Simulation summary

## La2NF (R-3m), (0001)-oriented surface
the study of adsorption in BEEF-vdW (on RPBE's structures) results
Bayesian error estimate σ for the adsorption energy of oxygen (BEEF-vdW): 0.40 eV

## Fe4RhGa2 (R-3m), (11-20)-oriented surface
the study of adsorption in BEEF-vdW (on RPBE's structures) results
Bayesian error estimate σ for the adsorption energy of oxygen (BEEF-vdW): 0.20 eV

## Hf5BSb3 (P63/mcm), (10-10) surface
the study of adsorption in BEEF-vdW (on RPBE's structures) results
Bayesian error estimate σ for the adsorption energy of oxygen (BEEF-vdW): 0.35 eV

## face-centered cubic Ag, (111)-oriented surface
the study of adsorption in BEEF-vdW (on RPBE's structures) results
Bayesian error estimate σ for the adsorption energy of oxygen (BEEF-vdW): 0.23 eV
BEEF-vdW uncertainty in the adsorption energy of OOH: 0.30 eV
BEEF-vdW ensemble spread of the difference between the O* and OOH* binding energies: 0.14 eV

## TaGa2 (Cmmm), (311)-oriented surface, slab: large
the study of adsorption in BEEF-vdW (on RPBE's structures) results
Bayesian error estimate σ for the adsorption energy of oxygen (BEEF-vdW): 0.25 eV

## rock-salt ZrC, (100)-oriented surface
the study of adsorption in BEEF-vdW (on RPBE's structures) results
Bayesian error estimate σ for the adsorption energy of oxygen (BEEF-vdW): 0.13 eV

## LuFe2Co (R-3m), (0001)-oriented surface
the study of adsorption in BEEF-vdW (on RPBE's structures) results
Bayesian error estimate σ for the adsorption energy of oxygen (BEEF-vdW): 0.19 eV
Bayesian error estimate σ for the adsorption energy of carbon (BEEF-vdW): 0.36 eV
Bayesian error estimate (BEEF-vdW) for the difference in carbon and oxygen adsorption energies: 0.42 eV

## Pt3Se4 (R-3m), (0001)-oriented surface
the study of adsorption in BEEF-vdW (on RPBE's structures) results
Bayesian error estimate σ for the adsorption energy of oxygen (BEEF-vdW): 0.07 eV
BEEF-vdW uncertainty in the adsorption energy of OOH: 0.27 eV
BEEF-vdW ensemble spread of the difference between the O* and OOH* binding energies: 0.21 eV

## tetragonal Fe2B, (211)-oriented surface
the study of adsorption in BEEF-vdW (on RPBE's structures) results
Bayesian error estimate σ for the adsorption energy of oxygen (BEEF-vdW): 0.15 eV

## Hf3Ru3SnAs2 (P-62m), (11-21)-oriented surface
the study of adsorption in BEEF-vdW (on RPBE's structures) results
Bayesian error estimate σ for the adsorption energy of oxygen (BEEF-vdW): 0.20 eV

## ZrMoN (P4/nmm), (100) surface, slab: large
the study of adsorption in BEEF-vdW (on RPBE's structures) results
Bayesian error estimate σ for the adsorption energy of oxygen (BEEF-vdW): 0.26 eV

## Ti2Si (P-62m), (11-21) surface
the study of adsorption in BEEF-vdW (on RPBE's structures) results
Bayesian error estimate σ for the adsorption energy of oxygen (BEEF-vdW): 0.32 eV

## MnCo5Al4 (P4/mmm), (110) surface
the study of adsorption in BEEF-vdW (on RPBE's structures) results
Bayesian error estimate σ for the adsorption energy of oxygen (BEEF-vdW): 0.27 eV

## Co6Si2B (P-62m), (11-21) surface
the study of adsorption in BEEF-vdW (on RPBE's structures) results
Bayesian error estimate σ for the adsorption energy of oxygen (BEEF-vdW): 0.21 eV

## BaPd2Se4 (P2_1/m), (001)-oriented surface
the study of adsorption in BEEF-vdW (on RPBE's structures) results
Bayesian error estimate σ for the adsorption energy of oxygen (BEEF-vdW): 0.14 eV
BEEF-vdW uncertainty in the adsorption energy of CO: 0.21 eV
BEEF-vdW ensemble spread of the difference between the O* and CO* binding energies: 0.17 eV

## Sc5Sb3 (Pnma), (011) surface
the study of adsorption in BEEF-vdW (on RPBE's structures) results
Bayesian error estimate σ for the adsorption energy of oxygen (BEEF-vdW): 0.42 eV

## Ti4N3 (C2/m), (31-1) surface, slab: large
the study of adsorption in BEEF-vdW (on RPBE's structures) results
Bayesian error estimate σ for the adsorption energy of oxygen (BEEF-vdW): 0.47 eV

## Mn3Co2RhAs3 (Amm2), (131)-oriented surface
the study of adsorption in BEEF-vdW (on RPBE's structures) results
Bayesian error estimate σ for the adsorption energy of oxygen (BEEF-vdW): 0.28 eV
Bayesian error estimate σ for the adsorption energy of nitrogen (BEEF-vdW): 0.30 eV
Bayesian error estimate (BEEF-vdW) for the difference in nitrogen and oxygen adsorption energies: 0.19 eV